DFT results

Within rev-vdW-DF2, solid Al(C7H13N2)(Me)2 (C7H13N2 has SMILES CN=C(C)C=C(C)[N-]C) (molecular crystal, space group Pmmn, 2 formula units per primitive cell) (remark: this method missed its lab check on differences between like compounds; probably too high, as the crystal has no thermal expansion or disorder) is found to have a sublimation entropy at 298 K and 1 bar of 213 J/(mol K).

Within ωB97M-V/SMD//B3LYP-D4, aqueous Y-O scission with HCl as the etching species (YF2(H2O)-OY(OH)2(H2O) cluster for Y2O3) (1 M pre-complexed etchant, +3 explicit H2O, new metal-ligand bond forms first) (remark: this method missed its lab check; in ωB97M-V/SMD it lies below a neighboring minimum, so is no barrier from that side; includes the metal's uptake of water; the metal may hold too few waters; forms with a further bridge, which can be much lower, were left out) is found to have a Gibbs energy of the second transition state relative to the separated reactants (Y-O breaks, 25 °C) of -112.3 kJ/mol.

F_i-F_O in monoclinic HfO2 (P21/c, No. 14) (charge +1, spin 1/2, on the O site with 3 Hf at a mean 2.08 Å, about C1 symmetry, nucleus: O with 3 Hf at 2.07 to 2.16 Å and 1 O at 2.22 Å, 2.22 Å from the atom with the most spin) was studied in HSE06 (remark: a lower, rearranged state exists), where its net p spin on the atom (in its PAW sphere) equals 0.188 electrons.

hexagonal CaCdGe (P-62m, No. 189) (r2SCAN lattice parameters and atomic positions) was studied in HSE06 + Boltzmann transport with a constant relaxation time (remark: the same calculation in r2SCAN missed its lab check on Hall coefficients for a constant mean free path; its Fermi surface is small, so slight doping could change this greatly; this method found a gap on its coarse mesh, which may be false; a component's sign depends on the scattering that is assumed), where its ordinary weak-field Hall coefficient at 295 K (negative if electron-like) (field along a) equals -49.5 ×10⁻¹⁰ m³/C, its ordinary weak-field Hall coefficient at 295 K (negative if electron-like) (field along c) equals -219 ×10⁻¹⁰ m³/C and its ordinary weak-field Hall coefficient at 295 K (negative if electron-like) (averaged over directions) equals -106 ×10⁻¹⁰ m³/C.

the F_O defect in a-In-Ga-Zn-O with a cation ratio of In:Ga:Zn = 2:1:3 (O site, original bond lengths 1.78 Å (Ga), 1.88 Å (Zn), 1.97 Å (Zn)) was studied in HSE06 (relaxed in HSE06) (remark: a learned potential made the glass; not checked against measurements; one site in one model), where its reaction energy of filling the O vacancy (negative if favourable) (from ½F2, charge 0 when empty and +1 when filled, Fermi level at the conduction band minimum) equals -4.19 eV and its reaction energy of filling the O vacancy (negative if favourable) (from ½F2, charge +2 when empty and +1 when filled, Fermi level at the conduction band minimum) equals -4.54 eV.

Within one-shot HSE06 on r2SCAN+rVV10 orbitals and geometries, a freestanding rutile-type TiO2 (P42/mnm) nanosheet with (110) faces and a thickness of 4 cation layers (bare slab subjected to a biaxial strain of -2%) (remark: this method missed its lab check; the k-mesh can miss a band edge) is found to have an ionisation energy (from the bulk band edge, mean of both faces) of 8.33 eV.

Within a collision-limit estimate on ωB97M-V//PBE0-D3(BJ), the gas-phase reaction SnEt3 → SnEt2 + Et (remark: not checked against measurements) is found to have a log10 of an upper bound on the high-pressure rate constant in s⁻¹ (200 °C) of 2.5, a log10 of an upper bound on the high-pressure rate constant in s⁻¹ (300 °C) of 5.5 and a log10 of an upper bound on the high-pressure rate constant in s⁻¹ (400 °C) of 7.5.

Within scalar-relativistic r2SCAN, the Cu + As system (two neutral atoms in free space) (lowest electronic state found, relative to the separated-atom limit) (remark: not checked against measurements) is found to have an interaction energy (0.25 Å apart) of 9797.2 eV, an interaction energy (0.3 Å apart) of 6449.3 eV, an interaction energy (0.35 Å apart) of 4292.6 eV, an interaction energy (0.4 Å apart) of 2914.1 eV, an interaction energy (0.45 Å apart) of 2058.0 eV and an interaction energy (0.5 Å apart) of 1503.0 eV.